DFT results

Crystal & Space group & Functional & Mean nearest-neighbour (NN) separation for phosphorus [Å] \\
\hline
triclinic Al$_2$B$_2$AsP$_2$Sb & P1 & PBEsol & 2.011 \\
triclinic In$_4$B$_2$As$_3$P$_3$ & P1 & PBEsol & 1.954 \\
monoclinic Ca$_2$Si$_2$P$_3$Br$_3$ & Cm & PBEsol & 2.148 \\